Simulation summary

Formula & Space group & Case & Method & Remark & Result \\
\hline
orthorhombic LaNi & No. 63 & at the r2SCAN equilibrium geometry, lattice constants ordered a < c < b & PBEsol + Boltzmann transport with a constant mean free path & the same calculation in r2SCAN missed its lab check; so anisotropic that a polycrystal's value can lie far from the mean & weak-field ordinary Hall coefficient at 295 K with the magnetic field along the a axis -2.99 ×10⁻¹⁰ m³/C; normal Hall coefficient at 295 K (low field along b, negative for n-type conduction) 0.140 ×10⁻¹⁰ m³/C; initial slope dρ_H/dB of the ordinary Hall resistivity at 295 K for B ∥ c (negative if electron-like) -0.125 ×10⁻¹⁰ m³/C; low-field ordinary Hall constant at 295 K, averaged over field directions (positive if hole-like) -0.991 ×10⁻¹⁰ m³/C \\
the gas-phase reaction MgMeCl → MgCl + Me & - & - & CCSD(T)//PBE0-D3(BJ) & not checked against measurements & bond dissociation enthalpy, ΔH_298 267.6 kJ mol⁻¹ \\
CH$_3$CH$_2$CH$_2$* → CH$_3$CH$_2$CH* + H* on Mo(110) & - & - & harmonic transition-state theory on rev-vdW-DF2 & this method missed its lab check on barriers & log10(k$_f$/s⁻¹) at 200 °C 8.3; log10(k$_f$/s⁻¹) at 300 °C 9.1; log10(k$_f$/s⁻¹) at 400 °C 9.7; log10 of the reverse rate constant in s⁻¹ at 300 °C, per site at unit coverages 4.8 \\
reaction RhF* + H* → Rh* + HF* on Si-terminated MnP-type RhSi(011) (axes b < a < c) & - & - & optB88-vdW//rev-vdW-DF2 & this method puts whole depositions too far uphill; a bond is so stretched that an adsorbate may be little more than its pieces & ΔE of reaction with adsorbates at infinite separation 0.85 eV \\
SiO$_2$/Si(110) (model 2) & - & Si dangling bond (backed by three Si, a centre of the Pb family) near the interface, 2.2 Å deep in Si, measured from interface 2 & HSE06 & one site in one model; this method missed its lab check & isotropic 29Si hyperfine splitting constant of the atom bearing the most spin density, in the 0 charge state -265.1 MHz \\
reaction Ir(EtCp)(cod)* → Ir(cyclo[C(CHCH3)CHCHCHCH])(cod)* + H* on Ir(111) precovered with 5.6 NH per nm² & - & 1.61 nm² cell, cod: 1,5-cyclooctadiene & optB88-vdW//rev-vdW-DF2 & the same calculation in rev-vdW-DF2 missed its lab check on clean surfaces' barriers; the layer has a lower arrangement that the search missed; the layer rearranges into a lower form than its reference; the search may have missed a lower arrangement of the layer; it binds differently on the clean surface & difference in gas-referenced transition-state energy between the covered and clean surfaces (covered − clean) 0.94 eV \\
WF6 adsorbed on bare β-Mo2N(001) & - & coverage 0.69 per nm², intact & r²SCAN+rVV10 & the surface is metastable, as it has a lower form & deformation energy of the surface 0.63 eV; deformation energy of the adsorbate 5.25 eV; ΔE$_{int}$ of the deformed adsorbate and slab -9.29 eV; E$_{ads}$,nl (nonlocal dispersion part of the adsorption energy) -0.59 eV \\
bare amorphous InGaZnO4 & - & reaction Hf(NMe2)3* → Hf(NMe2)2* + NMe2* (further dissociation; following Hf(NMe2)4 → Hf(NMe2)3* + NMe2*; the grafted Hf is bonded to two O of the surface), 1.16 nm² cell & r²SCAN+rVV10 & one patch of a glass that a learned potential made; other bonds change too; the initial surface has a lower form & zero-point correction to ΔE$_{rxn}$ 0.02 eV \\
reaction CrO$_2$Br$_2$(g) + e⁻ → CrO$_2$Br⁺(g) + Br⁻(g) + e⁻ & - & - & r²SCAN-D4//ωB97X-D3(BJ) & not checked against measurements; a ground state's spin is unsure & 0 K thermochemical threshold energy 9.65 eV \\
gas-phase reaction Zr(NEtMe)4 + H2S → Zr(NEtMe)3(SH) + HNEtMe & - & - & transition-state theory on r²SCAN-D4//PBE0-D3(BJ) & not checked against measurements; the barrier from the reactants' complex may be much higher & log10(k$_{obs}$/s⁻¹) under pseudo-first-order conditions, 100 Pa co-reactant, 200 °C 2.4; log10(k$_{obs}$/s⁻¹) under pseudo-first-order conditions, 100 Pa co-reactant, 300 °C 2.3; log10(k$_{obs}$/s⁻¹) under pseudo-first-order conditions, 100 Pa co-reactant, 400 °C 2.2 \\
C$_2$H$_6$ adsorbate on NiSi$_2$(111), Si-terminated & - & - & detailed balance with unit sticking on rev-vdW-DF2 & this method missed its lab check on binding energies & log10(k$_{des}$/s⁻¹) at 200 °C 12.1; log10(k$_{des}$/s⁻¹) at 300 °C 12.3; log10(k$_{des}$/s⁻¹) at 400 °C 12.4 \\
amorphous SiO$_2$ on an amorphous InGaZnO$_4$ substrate (structural model 2) & - & Si atom (bonded to 3 O at 1.63 to 1.64 Å and 1 N at 1.70 Å; bonded to the added N; 5.7 Å into the amorphous SiO2 from the interface) at an O vacancy with added NH (charge 0; 6.3 Å into the amorphous SiO2 from the interface) in a stack & r²SCAN ΔSCF on HSE06 geometries & atoms' shifts narrowly missed their lab check; one small model of the interface; the frozen core made Si's shifts 12% too large in test molecules & Si 2p BE shift (reference: mean peak position inside the amorphous SiO$_2$, defect absent) -0.15 eV \\
second intermediate in the aqueous cleavage of the Si-N bond of Si(NH2)2-NH in the ring Si(NH2)2NH(SiH2NH) (a cluster model of silicon nitride) by HF2⁻ & - & 3 further explicit waters, etchant at 1 mol/L, associative path; at this point: adduct & ωB97M-V/SMD//B3LYP-D4 & - & bond order (Wiberg) of the Si–N linkage to the departing fragment 0.30; IAO net charge q(Si) of the central atom 1.78 e; IAO partial charge of the leaving nitrogen atom -0.99 e; Wiberg bond index of the newly formed Si–F bond 0.52 \\
gas-phase reaction Ir(iPr-amd)(chd) + H2 → IrH(chd) + HiPr-amd & - & chd: 1,3-cyclohexadiene, iPr-amd: N,N'-diisopropylacetamidinato & transition-state theory on r²SCAN-D4//PBE0-D3(BJ) & not checked against measurements; the saddle lies below the separated products; oxidative addition wasn't searched & log10(k$_{obs}$/s⁻¹) under pseudo-first-order conditions, 100 Pa co-reactant, 200 °C -5.6; log10(k$_{obs}$/s⁻¹) under pseudo-first-order conditions, 100 Pa co-reactant, 300 °C -2.7; log10(k$_{obs}$/s⁻¹) under pseudo-first-order conditions, 100 Pa co-reactant, 400 °C -0.6 \\
interstitial Ge in amorphous InGaZnO$_4$ & - & q = +4, cell-to-cell mean & PBEsol on r²SCAN geometries & not checked against measurements; a learned potential made the glass; a saddle is unconfirmed; charge or spin leaves the guest in some cells; a lower path may be missing & E$_m$ for migration 10 Å away from the lowest-energy site 4.94 eV \\
initially bare TiN(100), then modified (added Cl: 5.6 per nm²) & - & recoil ejection of Cl from the surface, kick along the outward normal to the Cl atom, which has 1 Cl-Ti bond to the surface and is outermost, 0.71 nm² cell at 0 K, one trajectory after a recoil of 4.23 eV & r²SCAN molecular dynamics & - & height gained by the chlorine atom after 12.9 fs 0.59 Å; height gained by the chlorine atom after 24.48 fs 1.03 Å; height gained by the chlorine atom after 40.99 fs 1.54 Å; height gained by the chlorine atom after 60.64 fs 2.00 Å; height gained by the chlorine atom after 88.71 fs 2.55 Å \\
the reaction Cu(hfac)2(g) + 4 AlH3(N(CH3)3)(g) → CuAl2(s) + 2 AlH2(hfac)(g) + 4 N(CH3)3(g) + 4 H2(g) & - & hfac: hexafluoroacetylacetonate & rev-vdW-DF2 & this method missed its lab check, putting depositions too far uphill & reaction energy (electronic) -3.40 eV; Gibbs free energy of reaction at 200 °C and 1 bar partial pressure of each gas -6.72 eV; Gibbs free energy of reaction at 300 °C and 1 bar partial pressure of each gas -7.36 eV; Gibbs free energy of reaction at 400 °C and 1 bar partial pressure of each gas -8.00 eV \\
cyclo[CH(SiI)CHCHCHCH](a) → Cp(a) + SiI(a) step on a TaSi$_2$(10$\bar{1}$2) slab with Si termination & - & - & harmonic transition-state theory on RPBE//rev-vdW-DF2 & only an estimate, as no saddle converged & log10(k$_f$/s⁻¹) at 200 °C 8.6; log10(k$_f$/s⁻¹) at 300 °C 9.6; log10(k$_f$/s⁻¹) at 400 °C 10.2; log10 of the reverse rate constant in s⁻¹ at 300 °C, per site at unit coverages 5.9 \\
amorphous In-Ga-Zn oxide (In:Ga:Zn = 10:1:1) & - & Ga atom (bonded to 4 O; 3.60 Å from the defect) at an O vacancy (charge +2; the missing O was bonded to 3 In; nearest metals In at 2.3 Å, In at 2.5 Å, In at 3.0 Å, In at 3.2 Å and In at 3.5 Å) & r²SCAN & not checked against measurements; a learned potential made the glass; without the cell's charged background, about 0.2 eV higher per unit of positive charge; with the core hole its sign may differ & initial-state Ga 1s core-level shift (CLS) from the mean Ga binding energy in the defect-free film -0.08 eV; Ga 1s binding energy shift without final-state effects, relative to the same atom in the absence of the defect 0.11 eV \\
reaction Ru(cymene)(tmm)* → Ru(CH2C(CH)CH2)(cymene)* + H* on Ru(0001) precovered with 10.1 H per nm² & - & 1.59 nm² cell, cymene: p-cymene, tmm: trimethylenemethane & harmonic transition-state theory on r²SCAN+rVV10//rev-vdW-DF2 & the same calculation in rev-vdW-DF2 missed its lab check on clean surfaces' barriers; the search may have missed a lower arrangement of the layer; may be too fast, as any rise to the separated fragments isn't counted & log10(k$_f$/s⁻¹) at 200 °C 11.4; log10(k$_f$/s⁻¹) at 300 °C 11.7; log10(k$_f$/s⁻¹) at 400 °C 11.9 \\
F on O's site in amorphous In-Ga oxide (In:Ga = 1:2) & - & at an O site originally bonded to Ga at 1.83 Å, In at 2.06 Å, In at 2.15 Å, Fermi level at the conduction band minimum, against ½F2 and ½O2 & HISS & a learned potential made the glass; not checked against measurements; one site in one model & formation energy in charge state +1 0.48 eV; formation energy in charge state -1 -0.27 eV \\
cleavage of the AsH$_2$–vinyl bond upon electron attachment to the isolated molecule to give the AsH$_2$⁻ anion and C$_2$H$_3$ & - & - & r²SCAN-D4//ωB97X-D3(BJ) & not checked against measurements & 0 K thermochemical threshold energy 1.65 eV \\
P42/nmc tetragonal ZrO$_2$, Gd on 12.5% of cation sites, compensating O vacancies on 3.12% of O sites & - & -2% biaxial strain relative to the polar phase's (111) plane, lowest-energy orientation for this phase, one Zr$_{28}$Gd$_4$O$_{62}$ SQS cell & r²SCAN+rVV10 & this method missed its lab check; the tetragonal cell is distorted, and is tetragonal only on average & average clamped static dielectric constant 34.9; zero-frequency out-of-plane permittivity, strain-clamped, with the fourfold axis roughly 55° from the film normal 40.6; lowest principal static κ at fixed strain 25.9; intermediate principal low-frequency dielectric constant at constant strain, ionic plus electronic 35.7; largest principal static dielectric constant at fixed strain 43.1 \\
amorphous In-Zn-O with In:Zn = 5:1 & - & O atom (bonded to 3 In at 2.10 to 2.15 Å), sample 1, generated by quenching, no defect introduced & LAK on r²SCAN geometries & such values missed their lab check; a learned potential made the glass & NQCC C_Q for ¹⁷O 4.99 MHz \\
nitrided SiO2 on the polar faces of 4H-SiC & - & mean line of the regular Si atoms inside the amorphous SiO2 in a stack & PBEsol on HSE06 geometries & one small model of the interface; the frozen core made Si's shifts 12% too large in test molecules & site-to-site standard deviation of the initial-state Si 2p binding energy shift 0.18 eV \\
one F atom filling a single Co vacancy 3.8 Å beneath the Si-terminated (111) facet of CoSi$_2$ & - & structural relaxation displaces fluorine from the site & BEEF-vdW on rescaled rev-vdW-DF2 geometries & the same calculation in rev-vdW-DF2 missed its lab check on pure metals; the thin clean slab is slightly more stable with its upper planes slid & formation energy of substitutional F on the Co site, with μ_F from gas-phase HF − ½ H$_2$ and μ_Co from ferromagnetic bulk Co 2.78 eV \\
germanium (space group Fd-3m) substitutionally doped with nitrogen to 3.4×10²⁰ atoms/cm³ (0.781 atomic percent) & - & neutral dopants in a periodic supercell, undoped r2SCAN lattice parameters, without SOC, CBM taken at L & TASK on r²SCAN geometries & not checked against measurements & zone-folding-corrected conduction-band group velocity relative to the undoped band's, at the Fermi level that one electron per dopant would give 0.67; spectral weight of the unfolded conduction band at the level corresponding to one electron per dopant 81 %; relative N weight in conduction-band states at the one-electron-per-dopant filling level 3.3 %; projection of the pristine host conduction band onto the atom the dopant replaces, at the Fermi energy assuming one electron per dopant 0.8 % \\
Rh(EtCp)(chd) adsorbed on Rh(111) & - & chd: 1,3-cyclohexadiene & rev-vdW-DF2 & - & ΔZPE of adsorption -0.09 eV; net adsorbate charge (Bader partitioning of the electron density) 0.18 e; work function change upon adsorption at one adsorbate per 1.57 nm² -1.57 eV; maximum harmonic vibrational wavenumber of the adsorbate 3113 cm⁻¹ \\
amorphous SiN:H containing 20 at.% hydrogen (modeled as Si$_{44}$N$_{62}$H$_{26}$) & - & reaction Si-N + NH3 → Si-NH2 + H-N of one molecule with one Si-N bond, attack on Si bonded to 4 N, cleaving one typical 1.71 Å bond to N that links 3 Si, at 111° and 131° to that bond & r²SCAN+rVV10 & this method missed its lab check on reaction energies; the glass is a bond-switching model; other bonds change too; the attacked bond doesn't fully break & reaction energy ΔE referenced to the isolated molecule and the bare glass, negative if favorable 2.26 eV \\
gas-phase reaction InMe2(StBu) → InMe2(SH) + Me2C=CH2 & - & - & ωB97M-V//PBE0-D3(BJ) & not checked against measurements & ΔH‡ (298 K), one step 249.0 kJ mol⁻¹; Gibbs free energy of activation at 298 K and 1 bar (one step) 238 kJ mol⁻¹; Gibbs free energy of activation at 500 K and 1 bar (one step) 233 kJ mol⁻¹; Gibbs free energy of activation at 700 K and 1 bar (one step) 227 kJ mol⁻¹ \\
H$_2$SO$_4$-promoted Si–N hydrolysis of the silicon nitride model cluster Si(NH$_2$)$_2$F-NHSiH$_3$ in water & - & reactants plus 3 explicit H2O, preformed etchant complex conc. 1 M, associative mechanism & r²SCAN-D4/SMD//B3LYP-D4 & this method missed its lab check; the change with temperature is unreliable; probably overstates the barrier, as another protonated group would leave first; ωB97M-V's Si-N barriers are far below those from measured etch rates & log10 k (Eyring, per bond, k in s⁻¹, 80 °C, 1 M preassociated etchant) 2.4; log10 k (Eyring, per bond, k in s⁻¹, 160 °C, 1 M preassociated etchant) 4.4 \\
polar orthorhombic (Pca21) HfO2 with Mg on 3.12% of the cation sites and compensating vacancies on 1.56% of the O sites & - & (001) film at 0% biaxial strain, one quasi-random Hf31MgO63 cell, uniform polarization reversal with oxygen crossing the cation planes, through Pbcm & HSE06 on r²SCAN+rVV10 geometries & not checked against measurements & energy barrier to polarisation reversal, ΔE$_b$ 188.7 meV per formula unit \\